First-principles data

Calculations on an In atom (bonded to 4 O; to 5 O without the defect; 2.77 Å from the defect) at an O vacancy (charge +2; the missing O was bonded to 3 In; nearest metals In at 2.3 Å, In at 2.5 Å, In at 2.8 Å, In at 3.2 Å and In at 3.2 Å) in a-In-Zn-O (cation ratio In:Zn = 5:1) with LAK on r²SCAN geometries (remark: such values missed their lab check, which had only other elements; a learned potential made the glass) yield a ¹¹⁵In NQCC (C_Q) of 306 MHz.

Calculations on an In atom (bonded to 6 O; 3.73 Å from the defect) at an O vacancy (charge 0; the missing O was bonded to 3 Ga; nearest metals Ga at 1.4 Å, Ga at 1.7 Å, Ga at 2.8 Å, Ga at 3.1 Å and Ga at 3.3 Å) in a-In-Ga-O (cation ratio In:Ga = 1:5) with LAK on r²SCAN geometries (remark: such values missed their lab check, which had only other elements; a learned potential made the glass; includes a lasting rearrangement of the glass) yield a ¹¹⁵In NQCC (C_Q) of 198 MHz.

Calculations on an In atom (bonded to 5 O; 3.77 Å from the defect) at an O vacancy (charge 0; the missing O was bonded to 3 In; nearest metals In at 1.7 Å, In at 1.9 Å, In at 2.0 Å, In at 3.6 Å and Zn at 3.7 Å) in a-InGaZnO (In:Ga:Zn = 3:1:1) with HSE06 on r²SCAN geometries (remark: such values missed their lab check, which had only other elements; a learned potential made the glass) yield a ¹¹⁵In NQCC (C_Q) of -243 MHz.

Calculations on an In atom (bonded to 5 O; to 6 O without the defect; 3.43 Å from the defect) at an O vacancy holding one H (charge -1; as H on metal; the missing O was bonded to 1 In, 1 Ga and 2 Zn; nearest metals Ga at 1.7 Å, Zn at 1.9 Å, In at 2.1 Å, Zn at 2.2 Å and Zn at 3.4 Å) in melt-quenched amorphous InGaZnO4 (quench rate 270 K/ps) with LAK on r²SCAN geometries (remark: such values missed their lab check, which had only other elements; a learned potential made the glass; metals trap two of the electrons, and in HSE06 such forms are almost never as stable as charge +1) yield a ¹¹⁵In NQCC (C_Q) of -256 MHz.

Calculations on an In atom (bonded to 6 O; to 5 O without the defect; 4.00 Å from the defect) at an O vacancy holding two H (charge 0; as two H on metals; the missing O was bonded to 3 In and 1 Ga; nearest metals Ga at 1.8 Å, In at 2.3 Å, In at 2.4 Å, In at 2.5 Å and In at 3.6 Å) in a-InGaZnO (In:Ga:Zn = 10:1:1) with HSE06 on r²SCAN geometries (remark: such values missed their lab check, which had only other elements; a learned potential made the glass; includes a lasting rearrangement of the glass) yield a ¹¹⁵In NQCC (C_Q) of 119 MHz.

With HSE06 on r²SCAN geometries, we obtain for an In atom (bonded to 6 O; 3.95 Å from the defect) at an O vacancy holding one H (charge +1; as H on metal; the missing O was bonded to 1 In, 1 Ga and 1 Zn; nearest metals Ga at 1.8 Å, In at 2.1 Å, Zn at 2.3 Å, Ga at 3.1 Å and In at 3.7 Å) in a-InGaZnO (In:Ga:Zn = 3:2:1) (remark: such values missed their lab check, which had only other elements; a learned potential made the glass) a ¹¹⁵In NQCC (C_Q) of -218 MHz.

With r2SCAN meta-GGA, we obtain for an In atom (bonded to 5 O and 1 H; to 5 O without the defect; 2.03 Å from the defect) at interstitial H (charge -1; as H on metal; nearest metals In at 1.9 Å, In at 2.0 Å, Zn at 2.5 Å, Zn at 2.8 Å and In at 3.0 Å) in a-In-Zn-O (cation ratio In:Zn = 2:1) (remark: such values missed their lab check, which had only other elements; a learned potential made the glass; usually not the lowest form at this charge) a ¹¹⁵In NQCC (C_Q) of 133 MHz and an electric field gradient asymmetry parameter of 0.63.

With r2SCAN meta-GGA, we obtain for an In atom (with a share of the trapped electrons; neighbours O at 2.13, 2.20, 2.37 and 2.42 Å; nearest metal Zn at 2.82 Å; 5.24 Å from the defect) at interstitial H (charge -1; as a hydroxyl; nearest metals Ga at 2.5 Å, In at 2.7 Å, In at 2.8 Å, In at 3.0 Å and Ga at 3.0 Å) in amorphous In-Ga-Zn oxide (In:Ga:Zn = 2:3:1) (remark: such values missed their lab check, which had only other elements; a learned potential made the glass; it may ionize in a larger cell; metals trap two of the electrons, and in HSE06 such forms are almost never as stable as charge +1) a ¹¹⁵In NQCC (C_Q) of -264 MHz and an electric field gradient asymmetry parameter of 0.36.